CdGa2Br2Cl2 [C2/m] by r2SCAN+rVV10 shifted to the HSE06 gap -> refractive index at 589 nm (nearly perpendicular to the ab plane) 2.22, refractive index at 589 nm (along b) 2.28, refractive index at 589 nm (at 5° from a) 2.33
monoclinic CaCeBr6 (calcium cerium bromide) [C2/m] by r2SCAN+rVV10 shifted to the HSE06 gap -> refractive index at 589 nm (along b) 2.10, refractive index at 589 nm (at 52° from c) 2.16, refractive index at 589 nm (at 35° from a) 2.21